- titanium trialuminide (TiAl3) in I4/mmm, no. 139, indium dopant on an aluminum site (In_Al), most favorable crystallographically distinct site: RPBE on r2SCAN geometries (remark: not checked against measurements) solution energy (against bulk In and bulk Al) 0.86 eV
- amorphous SiBCN with 8% H (modelled as Si28B24N54C8H10), one H2O molecule, at one cell's lowest site, centred 1.93 Å from the nearest atom of the undisturbed glass, closest contact H to N 1.58 Å: rev-vdW-DF2 on r2SCAN+rVV10 geometries (remark: not checked against measurements; the glass is a bond-switching model; for the intact gas, which may also react with the glass) solution energy (from the free gas, negative if bound) -1.11 eV
- interstitial Cu impurity in hydrogenated silicon carbonitride dielectric (amorphous SiCN:H, [H] = 21 at.%), q = -1, midgap Fermi level, mean over the most stable site in each supercell: HSE06 on r2SCAN geometries (remark: not checked against measurements; the glass is a bond-switching model; the guest binds to a flaw of the glass in some cells; the glass settled further in some cells) solution energy (against a free Cu atom) -2.17 eV
- a-Ta2O5, one H2O molecule, most stable location in one simulation box, center-to-nearest-atom distance in undisturbed glass: 2.45 Å, shortest contact: H···O 1.88 Å: PBE0-D3(BJ) on r2SCAN+rVV10 geometries (remark: not checked against measurements; a learned potential made the glass; for the intact gas, which may also react with the glass) solution energy (from the free gas, negative if bound) -0.83 eV
- extra La atom in organosilicate glass (SiCOH) with CH2 as a quarter of its bridges, for q = 0, averaged over cells with only the lowest-energy site of each counted: PBEsol on r2SCAN geometries (remark: not checked against measurements; the glass is a bond-switching model) solution energy (against bulk La) 1.51 eV, solution energy (against a free La atom) -3.24 eV
- interstitial Mg in amorphous SiBCN containing 8% H, for q = 0, averaged over cells with only the lowest-energy site of each counted: DD-PBE0 on r2SCAN geometries (remark: not checked against measurements; the glass is a bond-switching model; the guest binds to a flaw of the glass in some cells) solution energy (against a free Mg atom) -4.49 eV
- titanium disilicide (TiSi2) in Fddd, no. 70, tungsten dopant on a titanium site (W_Ti), chemical potentials bounded by the elemental phases or spontaneous vacancy formation, competing compounds not considered: r²SCAN (remark: not checked against measurements) solution energy (Ti-rich, W from bulk W) 0.54 eV, solution energy (Si-rich, W from bulk W) -1.04 eV
- Nb4N3 in I4/mmm, no. 139, cobalt dopant on a niobium site (Co_Nb), energetically preferred inequivalent site, rich-limit μ set by the bulk elements or by vacancies forming spontaneously, secondary compounds excluded: RPBE on r2SCAN geometries (remark: not checked against measurements) solution energy (Nb-rich, Co from bulk Co) 2.23 eV, solution energy (N-rich, Co from bulk Co) 0.86 eV
- Sb interstitial in a-InGaZnO4, q = +5, midgap Fermi level, mean over the most stable site in each supercell: r²SCAN (remark: not checked against measurements; a learned potential made the glass) solution energy (against bulk Sb) -1.64 eV, solution energy (against a free Sb atom) -4.18 eV
- Ti3SiC2 in P63/mmc, Co on Ti's site, the lowest of the inequivalent sites: r²SCAN (remark: not checked against measurements) solution energy (against bulk Co and bulk Ti) 2.98 eV
- ruthenium monosilicide (RuSi) in Pm-3m, no. 221, Cl at a vacancy trap on the Ru sublattice, Cl adjacent to 6 Si and 2 Ru, including the cost of creating the Ru vacancy, relative to gas-phase Cl2 and pure ruthenium: PBEsol on rescaled r2SCAN geometries (remark: not checked against measurements) solution energy (without zero-point energy) 5.67 eV, solution energy (with zero-point energy from r2SCAN) 5.69 eV
- hydrogenated amorphous silicon carbide (SiC:H) with 42% H (modelled as Si40C44H60), one H2O molecule, at one cell's lowest site, centred 2.52 Å from the nearest atom of the undisturbed glass, closest contact H to H 1.72 Å: rev-vdW-DF2 on r2SCAN+rVV10 geometries (remark: not checked against measurements; the glass is a bond-switching model) solution energy (from the free gas, negative if bound) -0.39 eV
- palladium (Pd) in Fm-3m, no. 225, one chlorine atom captured by a single vacancy, Cl coordination: 12 Pd, incl. E_f(vacancy), Cl source: HCl, H2 released: r2SCAN+rVV10 on rescaled r2SCAN geometries (remark: not checked against measurements; run without spin, though r2SCAN would give the crystal moments) solution energy (without zero-point energy) 2.06 eV, solution energy (with zero-point energy from r2SCAN) 2.04 eV
- tantalum hemicarbide (Ta2C) in P-3m1, no. 164, aluminum dopant on a tantalum site (Al_Ta), chemical potentials bounded by the elemental phases or spontaneous vacancy formation, competing compounds not considered: r²SCAN (remark: not checked against measurements) solution energy (Ta-rich, Al from bulk Al) 1.72 eV, solution energy (C-rich, Al from bulk Al) 0.62 eV
- a-Si:H supercell of composition H12Si108 (hydrogen atomic fraction 10%), one NH3 molecule, most stable location in one simulation box, center-to-nearest-atom distance in undisturbed glass: 1.62 Å, shortest contact: N···Si 1.90 Å: r2SCAN on r2SCAN+rVV10 geometries (remark: not checked against measurements; a learned potential made the glass; bonds of the glass change) solution energy (from the free gas, negative if bound) -0.97 eV
- Ru2Al3 in I4/mmm, no. 139, F at a vacancy trap on the Al sublattice, energetically preferred Al site, 4 Al and 1 Ru around F, vacancy creation energy counted, F supplied by F2 gas, removed Al transferred to its elemental reservoir: r2SCAN+rVV10 on rescaled r2SCAN geometries (remark: not checked against measurements) solution energy (without zero-point energy) 1.21 eV, solution energy (with zero-point energy from r2SCAN) 1.22 eV